{"formula": "CaSnO3", "sg": "R-3", "case": "-1.5% biaxial strain in the (0001) plane", "xc": "CHGNet 0.3.0 (machine-learned potential)", "elastic strain energy [meV/atom]": 3.795, "mean in-plane normal stress in the tension-positive convention [GPa]": -3.083}
{"formula": "beta-cristobalite silicon(IV) oxide", "sg": "No. 227", "case": "+4.5% [111] uniaxial strain", "xc": "MACE-MPA-0 (machine-learned potential)", "elastic strain energy [meV/atom]": 22.61, "σ_uniaxial (tensile > 0) [GPa]": 9.418}
{"formula": "Dy1 Ga3 In1 Ti2", "sg": "No. 42", "case": "shear strain of +3.6% between the [001] and [010] directions", "xc": "MACE-MPA-0 (machine-learned potential)", "elastic strain energy [meV/atom]": 2.558, "tangential stress [GPa]": 1.215}
{"formula": "Co6 Ge1 Ni1", "sg": "No. 187", "case": "ε_biax = +0.75% in the (0001) plane", "xc": "SevenNet-l3i5 (machine-learned potential)", "elastic strain energy [meV/atom]": 1.373, "mean in-plane normal stress in the tension-positive convention [GPa]": 2.586}
{"formula": "Rb2Sn2O3", "sg": "R-3m", "case": "+2.4% shear strain between [1-100] and [0001]", "xc": "GGA-PBEsol", "elastic strain energy [meV/atom]": 0.510, "tangential stress [GPa]": 0.299}
{"formula": "C4H5NO4S", "sg": "P-1", "case": "-1% biaxial strain in the (100) plane", "xc": "r2SCAN+D3(BJ)", "elastic strain energy [meV/atom]": 0.086, "mean in-plane normal stress in the tension-positive convention [GPa]": -0.136}
{"formula": "β-tellurium(VI) oxide", "case": "shear strain of +2.25% between the [1-100] and [11-20] directions", "xc": "SevenNet-l3i5 (machine-learned potential)", "elastic strain energy [meV/atom]": 1.891, "tangential stress [GPa]": 2.216}
{"formula": "Cd1 Hg2 S2 Se1", "sg": "No. 160", "case": "ε_biax = -1.5% in the (0001) plane", "xc": "r2SCAN+D4", "elastic strain energy [meV/atom]": 3.562, "mean in-plane normal stress in the tension-positive convention [GPa]": -1.350}
{"formula": "epsilon-indium sulphide", "case": "shear strain of +1.8% between the [11-20] and [1-100] directions", "xc": "PET-MAD-S 1.6 (machine-learned potential)", "elastic strain energy [meV/atom]": 0.572, "tangential stress [GPa]": 0.476}
{"formula": "Al2 Hf1 Ti2 Zn2", "sg": "No. 12", "case": "ε_biax = +1.5% in the (001) plane", "xc": "PET-MAD-S 1.6 (machine-learned potential)", "elastic strain energy [meV/atom]": 4.453, "mean in-plane normal stress in the tension-positive convention [GPa]": 2.925}
{"formula": "gadolinium orthoniobate (GdNbO4)", "sg": "No. 15", "case": "uniaxial [010] strain of +2%, laterally clamped", "xc": "PET-OMat-S (machine-learned potential)", "elastic strain energy [meV/atom]": 3.006, "σ_uniaxial (tensile > 0) [GPa]": 3.506}
{"formula": "cubic BaVO3", "case": "uniaxial [111] strain of +3%, laterally clamped", "xc": "MACE-MPA-0 (machine-learned potential)", "elastic strain energy [meV/atom]": 9.956, "σ_uniaxial (tensile > 0) [GPa]": 7.902}
{"formula": "chalcopyrite AgAlSe2", "sg": "I-42d", "case": "-0.5% uniaxial strain along [001]", "xc": "MACE-MPA-0 (machine-learned potential)", "elastic strain energy [meV/atom]": 0.047, "σ_uniaxial (tensile > 0) [GPa]": -0.120}
{"formula": "Al1 Co1 Ga1", "sg": "No. 131", "case": "+2% [001] uniaxial strain", "xc": "MACE-MPA-0 (machine-learned potential)", "elastic strain energy [meV/atom]": 4.589, "σ_uniaxial (tensile > 0) [GPa]": 4.843}
{"formula": "Fe7 Ni1", "sg": "No. 65", "case": "ε_biax = +3.6% in the (001) plane", "xc": "PET-OMat-S (machine-learned potential)", "elastic strain energy [meV/atom]": 23.16, "mean in-plane normal stress in the tension-positive convention [GPa]": 8.550}
{"formula": "Al6 Mo1 Nb1", "sg": "No. 123", "case": "-1.5% [001] uniaxial strain", "xc": "SevenNet-0 (machine-learned potential)", "elastic strain energy [meV/atom]": 1.002, "σ_uniaxial (tensile > 0) [GPa]": -1.565}